Simulation summary

We ran r2SCAN+rVV10 on r2SCAN geometries on an isolated In atom dissolved in sp²-bonded a-BN (q = +3, midgap Fermi level, mean over the most stable site in each supercell) (remark: not checked against measurements; the glass is a bond-switching model; the glass settled further in some cells; charge or spin leaves the guest in some cells; an electronic state is unsure) and found that its heat of solution relative to bulk In is 4.41 eV and its solution energy with a gas-phase In atom as reference is 1.77 eV.
When the reaction Si-CH3 + HCl → Si-Cl + CH4 of one molecule with one Si-CH3 bond in porous OSG (SiCOH) with CH3/Si = 2/3 (Si27C18O45H54 cell) (single typical site: bond length 1.83 Å, Si under attack with 3 O and 1 C neighbors, departing C with 3 H and 1 Si neighbors and angles to the bond of 110°, 111° and 111°) is calculated with PBE0-D3(BJ) on r2SCAN+rVV10 geometries (remark: the same calculation in r2SCAN+rVV10 missed its lab check on reaction energies; the glass is a bond-switching model), the reaction energy (relative to the gas-phase molecule and pristine glass, by-product in the gas phase, negative if exothermic) is -0.88 eV.
We ran HISS + transition-state theory with a kT/h prefactor on a Si dangling bond (backed by three Si, a model of the Pb1 centre) near the interface of interface between SiO2 and Si(001) (0.6 Å into the Si from interface 2, total charge 0, reaction: Si-H → bare Si + H in a nearby bond) (remark: one path at one site in one model; the same calculation in HSE06 missed its lab check) and found that its log10 of the zero-point-energy-corrected forward reaction frequency in Hz (s⁻¹) at 125 °C is -23.1, its log10 of the zero-point-energy-corrected forward reaction frequency in Hz (s⁻¹) at 400 °C is -8.2, its log10(k_rev/s⁻¹) with zero-point energy correction at 125 °C is 3.8 and its log10(k_rev/s⁻¹) with zero-point energy correction at 400 °C is 7.8.
When a surface Ru atom (bonded to O and 9 Ru, and to 2 C and Ru of the adsorbate; 1.0 Å below the adsorbate-free surface's top heavy atom; one of 3 alike) beside intact adsorbed tricarbonyl(1,3-cyclohexadiene)ruthenium on O-precovered Ru(0001) (0.25 ML, hcp sites, 2×2) (adsorbate coverage of 0.99 per nm²) is calculated with r2SCAN+rVV10, the r(Ru-O) is 2.05 Å, the minimum Ru–Ru bond length is 2.69 Å, the maximum Ru–Ru bond length is 2.81 Å, the shortest surface–adsorbate Ru–C distance is 2.22 Å, the longest surface–adsorbate Ru–C bond is 2.26 Å and the d(Ru_surf–Ru_ads) is 2.72 Å.
When Hf migration by the vacancy mechanism in TiSi2 (space group Fddd) (on Ti's site, paired with a vacancy of Ti, axes a < b < c) is calculated with r2SCAN meta-GGA (remark: not checked against measurements), the solute–vacancy binding enthalpy at 0 K (positive when the pair is bound) is 0.07 eV.
When a cluster of 2 iridium atoms on a silanized, (101)-oriented α-cristobalite SiO2 substrate with 2.4 trimethylsilyloxy and 2.4 OH groups per square nanometre (most stable 3D or vertical isomer) is calculated with r2SCAN+rVV10 (remark: may include a change of the surface itself; an atom lies within the surface), the min. d(Ir–Ir), intracluster is 2.21 Å, the shortest distance to a surface O atom is 2.22 Å, the net Bader charge of the cluster is 0.04 e, the cluster net spin magnetic moment from Hirshfeld analysis is 3.8 μB and the adhesion energy relative to the free cluster frozen in its supported geometry (positive = bound) is 1.50 eV.
We ran LAK on r2SCAN geometries on bulk GaAs (F-43m) in which B substitutes for 6.25% of the Ga (N_B = 1.4×10²¹ cm⁻³) (regularly spaced neutral dopants, constrained to the pristine r2SCAN cell, no SO coupling) (remark: not checked against measurements) and found that its number of free carriers each dopant contributes to the host bands is 0.00.
When a single Rh-for-Mo substitution in the uppermost atomic plane of Mo(110) is calculated with BEEF-vdW on rescaled rev-vdW-DF2 geometries (remark: the same calculation in rev-vdW-DF2 missed its lab check on pure metals), the substitutional formation energy E_form (Rh supplied by solid rhodium, Mo removed to solid molybdenum) is -0.48 eV and the impurity segregation energy, E(this site) − E(same site type 4.4 Å deep) is -1.03 eV.
We ran r2SCAN ΔSCF on a Zn atom (neighbours O at 1.95, 2.03 and 2.09 Å; H at 1.53 Å; nearest metal Zn at 2.96 Å; 1.53 Å from the defect) at an O vacancy holding one H (charge -1; as H on metal; the missing O was bonded to 2 In and 1 Zn; nearest metals In at 1.6 Å, In at 1.8 Å, Zn at 2.2 Å, Zn at 2.6 Å and In at 3.4 Å) in low-density amorphous structure of InGaZnO4 at 5.24 grams per cubic centimetre (remark: not checked against measurements; a learned potential made the glass; metals trap two of the electrons, and in HSE06 such forms are almost never as stable as charge +1; without the cell's charged background, about 0.2 eV higher per unit of positive charge) and found that its Zn 2p BE shift vs. mean Zn BE of the defect-free film is 0.18 eV.
We ran r2SCAN meta-GGA on cubic cobalt disilicide (CoSi2) (space group Fm-3m) (fluorite structure, (001)[110] shear, other stress components relaxed) (remark: past the first instability in r2SCAN) and found that its lowest vibrational frequency of a small supercell strained 14% in shear (rigid translations removed, imaginary shown as negative) is -1.75 THz.
When an isolated neutral P–As atom pair (vs. E_cm, classical scattering on the repulsive part of V(r), lowest state found) is calculated with scalar-relativistic LDA (remark: not checked against measurements), the σ_MT(E = 100 eV) is 3.36 Å², the σ_MT(E = 300 eV) is 1.95 Å², the σ_MT(E = 1000 eV) is 0.995 Å² and the σ_MT(E = 3000 eV) is 0.466 Å².
We ran DFT (PBEsol) on wurtzite-structure GaN containing 8.33 at.% calcium and 8.33 at.% hafnium relative to total cations ((0001) monodomain film, in-plane biaxial strain 0%, a single quasi-random Ga40Ca4Hf4N48 configuration) (remark: the same calculation in r2SCAN+rVV10 missed its lab check) and found that its effective thin-film piezoelectric coefficient d33,f (substrate-clamped, along the surface normal) is 3.90 pm/V.
We ran RPBE//rev-vdW-DF2 on adsorbed SiH2SiH2 on CoSi(100) (mixed Co/Si termination, 12.8 Si/nm² preadsorbed) (slab area 1.17 × 10⁻¹⁴ cm² per cell) (remark: the same calculation in rev-vdW-DF2 missed its lab check on clean surfaces; the surface itself rearranges) and found that its ΔE_f [SiH4(g)/H2(g) reference] is -0.25 eV and its change in adsorption energy relative to the clean surface (positive = weaker binding) is 1.02 eV.
When an isolated pair of neutral Mg and La atoms (lowest electronic state found, positive if the La end is positive) is calculated with scalar-relativistic r2SCAN, the dipole moment μ at an interatomic distance of 2 Å is 4.54 D, the dipole moment μ at an interatomic distance of 2.2 Å is 4.46 D, the dipole moment μ at an interatomic distance of 2.4 Å is 2.51 D, the dipole moment μ at an interatomic distance of 2.6 Å is 1.32 D and the dipole moment μ at an interatomic distance of 2.8 Å is 1.04 D.
When tetragonal lutetium ruthenium silicide LuRu2Si2 (space group I4/mmm) (r2SCAN-relaxed structure) is calculated with DFT (PBEsol), the areal ballistic conductance for transport normal to the (001) plane is 0.682 ×10¹⁵ S/m², the areal ballistic conductance for transport normal to the (100) plane is 0.538 ×10¹⁵ S/m², the areal ballistic conductance for transport normal to the (110) plane is 0.507 ×10¹⁵ S/m², the areal ballistic conductance for transport normal to the (101) plane is 0.567 ×10¹⁵ S/m² and the areal ballistic conductance for transport normal to the (111) plane is 0.512 ×10¹⁵ S/m².
We ran r2SCAN meta-GGA on a vacancy of Ge next to a vacancy of O in rutile GeO2 (space group P42/mnm) (in its lowest form at each charge) (remark: not checked against measurements) and found that its V_rel (q = -2, E_F = VBM) is 6.5 Å^3, its Ω_rel for q = -2 with E_F at the conduction-band minimum is -9.9 Å^3, its gradient of formation energy against tensile biaxial strain, (001) plane, charge -2, p-type limit (E_F at VBM) is -200 meV/% and its formation energy change per unit tensile strain under [100] uniaxial stress, q = -2, E_F at the valence band maximum is -53 meV/%.